Computed values

Task: estimate the DD-PBE0 on HSE06 geometries result for Ge on Si's site next to Se on Si's site in diamond cubic Si (Fd-3m) (charge +1, spin 1/2, about C3v symmetry, nucleus: Se with 3 Si at 2.49 to 2.51 Å and 1 Ge at 2.66 Å, part of the defect, 2.66 Å from the atom with the most spin) (remark: probably depends on the cell's size; the isotropic part lacks core polarization).
Answer: ⁷⁷Se isotropic hyperfine constant a_iso 1590 MHz and uniaxial hyperfine parameter (A∥ − A_iso)/2 of selenium-77 -1.50 MHz